First-principles data

[r2SCAN] Mn1 Pd2 Ti1 [I4/mmm]: B0 = 156 GPa